Simulation summary

Compound & Symmetry & System & Theory & Remark & Result \\
\hline
hexagonal CoCuSn2 & #187 & V_{Sn}[0] (next to 6 Co), supercell size: 32 atoms & AM05 & - & near-Fermi-level density of states (DOS, window half-width ≈ 0.4 eV) 0.762 states/eV per atom \\
orthorhombic Sr2Cu & #62 & Ca_{Sr} (site 1 of 2), 1 out of 16 & r²SCAN & - & near-Fermi-level density of states (DOS, window half-width ≈ 0.4 eV) 0.811 states/eV per atom \\
monoclinic TaSnSe4 & #12 & - & GGA-PBEsol & - & near-Fermi-level density of states (DOS, window half-width ≈ 0.4 eV) 0.343 states/eV per atom \\
rhombohedral Ca2Rh3Zn & #166 & Ga_{Zn}, 1 out of 4 & WC & - & near-Fermi-level density of states (DOS, window half-width ≈ 0.4 eV) 0.844 states/eV per atom \\
tetragonal CaNi4Sn2 & #140 & Bi_{Sn}, 1 out of 8 & AM05 & - & near-Fermi-level density of states (DOS, window half-width ≈ 0.4 eV) 0.700 states/eV per atom \\
Rh6B2Sn3Bi2 & P-62m & Ag substituting for Rh, 1 in 12 & HSE03 & - & near-Fermi-level density of states (DOS, window half-width ≈ 0.4 eV) 0.394 states/eV per atom \\
Zr2TiCN2 & P3m1 & Hf substituting for Zr (next to 3 C and 3 N), 1 in 8 & GGA-PBEsol & - & near-Fermi-level density of states (DOS, window half-width ≈ 0.4 eV) 0.321 states/eV per atom \\
rhombohedral HfWTi2C4 & #166 & N_{C} (next to 3 Hf and 3 Ti), 1 out of 16 & r2SCAN-L & doubtful: the cells may differ in a second way, such as a distortion that only some of them made, so their differences needn't come from the stated change & near-Fermi-level density of states (DOS, window half-width ≈ 0.4 eV) 0.239 states/eV per atom \\
rhombohedral NbV2C2 & #166 & Vac_{V}[0], supercell size: 35 atoms & rev-vdW-DF2 & - & near-Fermi-level density of states (DOS, window half-width ≈ 0.4 eV) 0.548 states/eV per atom \\
monoclinic Pd5Zn6 & #12 & - & r2SCAN+D3(BJ) & - & near-Fermi-level density of states (DOS, window half-width ≈ 0.4 eV) 0.292 states/eV per atom \\
tetragonal ordered La7In0.5Al0.5 & #123 & - & BEEF-vdW & - & near-Fermi-level density of states (DOS, window half-width ≈ 0.4 eV) 1.527 states/eV per atom \\
Nb3W4 & R3 & - & GGA-PBEsol & - & near-Fermi-level density of states (DOS, window half-width ≈ 0.4 eV) 0.582 states/eV per atom \\
rock-salt indium arsenide & - & Cu_{In}, 1 out of 16 & HSE & - & near-Fermi-level density of states (DOS, window half-width ≈ 0.4 eV) 0.453 states/eV per atom \\
cubic ScCo2Al & #221 & - & HSE12s & - & near-Fermi-level density of states (DOS, window half-width ≈ 0.4 eV) 0.244 states/eV per atom \\
orthorhombic TiNbMo6 & #38 & - & DFT-LDA & - & near-Fermi-level density of states (DOS, window half-width ≈ 0.4 eV) 0.637 states/eV per atom \\
cubic RuCu3Al8 & #221 & Li_{Cu}, 1 out of 6 & GGA-PBEsol & - & near-Fermi-level density of states (DOS, window half-width ≈ 0.4 eV) 0.414 states/eV per atom \\
tetragonal SrPd2SiAs & #107 & - & optB88-vdW & - & near-Fermi-level density of states (DOS, window half-width ≈ 0.4 eV) 0.500 states/eV per atom \\
cubic WCr4Ga & #216 & Pb_{Ga}, 1 out of 4 & r²SCAN & - & near-Fermi-level density of states (DOS, window half-width ≈ 0.4 eV) 0.715 states/eV per atom \\
CoPtNi2Al2 & P4mm & - & r2SCAN+rVV10 & - & near-Fermi-level density of states (DOS, window half-width ≈ 0.4 eV) 0.652 states/eV per atom; spin polarization around the Fermi energy -26.85 %; largest local magnetic moment (spin contribution) 1.673 μB \\
trigonal Ga12Al6O2N13As3 & #143 & large pair separation & DFT-LDA & - & near-Fermi-level density of states (DOS, window half-width ≈ 0.4 eV) 0.101 states/eV per atom \\
B20 PtAl & - & - & DFT-LDA & - & near-Fermi-level density of states (DOS, window half-width ≈ 0.4 eV) 0.200 states/eV per atom \\
L12 CrPt3 & Pm-3m & Cu substituting for Cr, 1 in 8 & SCAN+rVV10 & - & near-Fermi-level density of states (DOS, window half-width ≈ 0.4 eV) 1.003 states/eV per atom; spin polarization around the Fermi energy 45.99 %; largest local magnetic moment (spin contribution) 3.125 μB \\
orthorhombic SnPtS2Te2 & #44 & - & HSE03 & doubtful: the average over energy may be far from the value at the Fermi level itself, and can even change the other way & near-Fermi-level density of states (DOS, window half-width ≈ 0.4 eV) 0.091 states/eV per atom \\
Ca6Mg3Cu10Au2Ga9 & P2 & far pair & HSE12s & - & near-Fermi-level density of states (DOS, window half-width ≈ 0.4 eV) 0.372 states/eV per atom \\